Calculations on Ni incorporated on the Mg sublattice (Ni_Mg) in MgSe₈Zn₇ (F-43m) (ordered alloy, chemical potentials referenced to the elemental phases) with HSE (remark: a hybrid suits this metal reservoir poorly; not checked against measurements) yield a formation energy with Fermi level in mid gap of 1.76 eV, a most stable charge with Fermi level in mid gap of 0.00 e, a formation energy with Fermi level at valence band top (charge 0) of 1.76 eV and a formation energy with Fermi level at valence band top (charge -1) of 3.71 eV.

With rev-vdW-DF2 with HSE06 band edges, we obtain for As incorporated on the Te sublattice (As_Te) in BiSbTe₃ (P2/m) (ordered alloy, 2n, first shell of 1 Sb plus 2 Bi averaging 3.04 Å, elemental-reservoir limit with zero chemical potential offsets) (remark: an unsure finite-size correction; not checked against measurements) a formation energy with Fermi level in mid gap of 0.48 eV and a most stable charge with Fermi level in mid gap of -1 e.

With HSE, we obtain for Cl incorporated on the As sublattice (Cl_As) in Al₃As₄In (P-43m) (ordered alloy, chemical potentials referenced to the elemental phases) (remark: not checked against measurements) a formation energy with Fermi level in mid gap of 1.08 eV, a most stable charge with Fermi level in mid gap of 2 e, a formation energy with Fermi level at valence band top (charge +2) of -1.07 eV and a formation energy with Fermi level at valence band top (charge 0) of 1.41 eV.

Calculations on P on Sn's site in Zn2SnO4 (P4122) (with the pure elements as reservoirs) with r²SCAN with HSE06 band edges (remark: not checked against measurements) yield a formation energy with Fermi level in mid gap of -0.85 eV and a most stable charge with Fermi level in mid gap of 1 e.

Calculations on C incorporated on the S sublattice (C_S) in Ge₄S₃Se (P-1) (ordered alloy, 2i site 3-fold coordinated by Ge, average bond length 2.43 Å, elemental reservoirs) with HSE (remark: not checked against measurements) yield a formation energy with Fermi level in mid gap of 3.31 eV, a most stable charge with Fermi level in mid gap of -2 e, a formation energy with Fermi level at valence band top (charge +4) of 3.99 eV, a formation energy with Fermi level at valence band top (charge 0) of 4.18 eV, a formation energy with Fermi level at valence band top (charge -1) of 4.50 eV and a formation energy with Fermi level at valence band top (charge -2) of 4.94 eV.

With rev-vdW-DF2 with HSE06 band edges, we obtain for K incorporated on the Al sublattice (K_Al) in magnesium aluminium oxide spinel (chemical potentials referenced to the elemental phases) (remark: not converged with the cell's size; not checked against measurements) a formation energy with Fermi level in mid gap of 8.10 eV and a most stable charge with Fermi level in mid gap of -2 e.

Calculations on Rh incorporated on the Al sublattice (Rh_Al) in Al₃InP₄ (P-43m) (ordered alloy, chemical potentials referenced to the elemental phases) with HSE (remark: a hybrid suits this metal reservoir poorly; not checked against measurements) yield a formation energy with Fermi level in mid gap of 2.08 eV, a most stable charge with Fermi level in mid gap of 0.00 e, a formation energy with Fermi level at valence band top (charge +2) of 1.36 eV, a formation energy with Fermi level at valence band top (charge +1) of 1.43 eV, a formation energy with Fermi level at valence band top (charge 0) of 2.08 eV and a formation energy with Fermi level at valence band top (charge -1) of 3.56 eV.

Calculations on K incorporated on the Al sublattice (K_Al) in Al₄AsSb₃ (P-43m) (ordered alloy, chemical potentials referenced to the elemental phases) with r²SCAN+rVV10 with HSE06 band edges (remark: not converged with the cell's size; not checked against measurements) yield a formation energy with Fermi level in mid gap of 2.36 eV and a most stable charge with Fermi level in mid gap of -1 e.